Compound	Symmetry	System	Theory	Remark	Sc-rich equilibrium activation enthalpy of diffusion via V_Sc, with its most stable site as the zero of energy [eV]	Equilibrium activation energy Q for diffusion via Sc vacancies in the Al-rich limit, measured from its lowest-energy site [eV]
ScAl	Pm-3m	iron impurity atoms dissolved, chemical potentials bounded by the elemental phases or spontaneous vacancy formation, competing compounds not considered	r2SCAN	this method missed its lab check; may not be converged with the cell's size; this route is in doubt	4.29	1.51